Task: estimate the hybrid DFT (HSE06) result for Bi$_2$Pb$_2$Se$_5$ (space group P$\bar{3}$m1).
Answer: calculated minimum direct band gap 0.851 eV